With optB88-vdW//rev-vdW-DF2, we obtain for splitting of chemisorbed SiBr2I into adsorbed SiBr2 and an iodine adatom on Si-terminated MoSi2(112) with the tetragonal structure (remark: the same calculation in rev-vdW-DF2 missed its lab check; the saddle is mainly another motion than the bond's breaking) an energy barrier for the surface reaction from the adsorbed initial state of 0.16 eV.

Calculations on a substitutional Cr impurity at the Ga site in CuAu-I Ga0.5Al0.5As (an ordered alloy) with r²SCAN with HSE06 band edges (remark: this method missed its lab check) yield a most positive stable charge of 1 e.

Calculations on the gas-phase reaction GaBr3(py) → GaBr3 + pyridine (py: pyridine) with ωB97M-V//PBE0-D3(BJ) (remark: this method missed its lab check) yield a BDE_298 of 134.8 kJ mol⁻¹, a reaction Gibbs energy, Δ_rG, at T = 298 K and p = 1 bar of 90 kJ mol⁻¹, a reaction Gibbs energy, Δ_rG, at T = 500 K and p = 1 bar of 58 kJ mol⁻¹ and a reaction Gibbs energy, Δ_rG, at T = 700 K and p = 1 bar of 25 kJ mol⁻¹.

Calculations on a pair made of a Sb substitutional and interstitial C in Si (silicon) (charge 0, spin 1/2, about Cs symmetry, nucleus: Si with 1 C at 1.77 Å and 2 Si at 2.29 Å, with the most spin) with HSE06 (remark: the isotropic part lacks core polarization) yield a smallest-magnitude principal value of the ²⁹Si hyperfine tensor of -82.4 MHz, a ²⁹Si A-tensor principal component of second-largest magnitude of -82.8 MHz and a ²⁹Si HF tensor principal value A_ii (largest in magnitude) of -208 MHz.

Calculations on the dissociation step *SiHCH3 → *CH3 + *SiH on the (111) facet of Ni with r²SCAN+rVV10//rev-vdW-DF2 (remark: the same calculation in rev-vdW-DF2 missed its lab check) yield an energy barrier for the surface reaction from the adsorbed initial state of 1.08 eV.

Calculations on an intermediate of the gas-phase ligand exchange Cu(Me-amd) + Al(CH3)3 → Cu(CH3) + Al(Me-amd)(CH3)2 (singlet, with both the old and the new bonds; Me-amd: N,N'-dimethylacetamidinate) with r²SCAN-D4//ωB97X-D3(BJ) (remark: not checked against measurements) yield a 298 K enthalpy referenced to the isolated reactants of -272.2 kJ mol⁻¹.

Calculations on an O atom (bonded to 3 In; 3.15 Å from the defect) at an O vacancy (charge 0; the missing O was bonded to 2 In and 1 Ga; nearest metals Ga at 1.1 Å, In at 2.0 Å, In at 3.0 Å, Zn at 3.2 Å and In at 3.6 Å) in amorphous InGaZnO4 generated with a cooling rate of 270 K/ps with r²SCAN (remark: not checked against measurements; a learned potential made the glass; includes a lasting rearrangement of the glass; with the core hole its sign may differ) yield an initial-state O 1s core-level binding energy shift relative to the O average in the defect-free film of -0.37 eV and an initial-state contribution to the O 1s binding energy shift, referenced to the same atom with no defect present of -0.36 eV.

With ωB97X-D3(BJ), we obtain for the ligand redistribution SnCl4(g) + Zn(C2H5)2(g) → Sn(C2H5)Cl3(g) + Zn(C2H5)Cl(g) a distance between the newly bonded Sn and C atoms in the first product of 2.11 Å, a Mayer bond order (MBO) of the newly formed Sn–C bond in the first product of 1.02, a Sn Hirshfeld charge (first product) of 0.54 e, a Zn-Cl bond length in the second product (bond formed by the reaction) of 2.11 Å, a Mayer's bond order for the new zinc-chlorine bond in the second-listed product of 1.02 and a Hirshfeld atomic charge of Zn in the second reaction product of 0.50 e.

With r²SCAN, we obtain for bulk Si (Fd-3m) containing Te_Si defects at a site fraction of 1.56% (7.7×10²⁰ cm⁻³) (periodic array of neutral dopants, at the undoped r2SCAN lattice, no spin-orbit coupling) (remark: not checked against measurements; the band is ill-defined at some k-points; the mass is rough, as the band is strongly mixed) a band velocity at E_F normalised to the undoped value after correction for band folding by the dopant array of 0.96.

With transition-state theory on ωB97M-V//r²SCAN+rVV10, we obtain for RuO4 adsorbed on α-cristobalite SiO2(101) with 4.9 Q³ silanols per nm² (1.63 nm² cell) (remark: not checked against measurements) an Arrhenius E_a for molecular desorption at 250 °C of 0.31 eV, a log10 of the rate constant for non-dissociative desorption in s⁻¹ at 150 °C of 11.5, a log10 of the rate constant for non-dissociative desorption in s⁻¹ at 250 °C of 12.2, a log10 of the rate constant for non-dissociative desorption in s⁻¹ at 350 °C of 12.6 and a log10 of the rate constant for non-dissociative desorption in s⁻¹ at 450 °C of 13.0.

With r²SCAN+rVV10, we obtain for one Co adatom on strained Cu(100) (ε_xx = ε_yy = +1.5%) an adatom–Cu bond length (shortest) at the lowest-barrier diffusion transition state of 2.30 Å, a height above the topmost atom of the clean surface at the saddle point of the lowest-barrier hop of 1.77 Å, a net Bader charge at the saddle point of the lowest-energy hopping path of 0.16 e and a magnitude of the adatom's Hirshfeld spin moment at the transition state of the lowest-barrier hop of 2.15 Bohr magnetons.

Calculations on the gas-phase reaction Si(CH3)3(N(CH3)2) + SiH(OSiH3)3 → SiH(CH3)3 + Si(OSiH3)3(N(CH3)2) (second reactant: a molecular model of a hydride; surface modeled: silica) with ωB97X-D3(BJ) yield an entropy change of the reaction at 298 K and 1 bar of 0.2 J/(mol K) and a vibrational zero-point term in Δ_rH of -0.7 kJ mol⁻¹.

With ωB97M-V//ωB97X-D3(BJ), we obtain for the dissociation of PdF4⁻ into PdF3 and F⁻ in the gas phase (remark: not checked against measurements) a dissociation energy at 0 K of 4.37 eV.

Calculations on the loss of one I atom from adsorbed CH3CH2I to the Ru(0001) surface, leaving C2H5* and I* with rev-vdW-DF2 (remark: not checked against measurements) yield a reaction energy at infinite separation of the adsorbed species of -1.63 eV.

Calculations on interstitial N in tetragonal perovskite BTO with HSE06 (remark: the perfect host is probably unstable at 0 K; a lower state may be missing; a further charge may be stable; this method missed its lab check) yield a most positive stable charge of 3 e and a lowest stable charge state of -1 e.

With RPBE//rev-vdW-DF2, we obtain for H* + W(CH3)2* → CH4* + W(CH3)* on Si-terminated tetragonal WSi2(112) (remark: a much lower path may exist) an E_a relative to separately adsorbed reactants of 1.19 eV.